Calculated properties

crystal  space group  case  theory  average nearest-neighbor distance ⟨d_NN⟩ [angstrom]  avg. NN distance at the Pb site (4 neighbors) [angstrom]
PbZn4SeTe4  R3m  fixed CdZn4SeTe4 cell  HSE06 hybrid DFT  2.606  3.038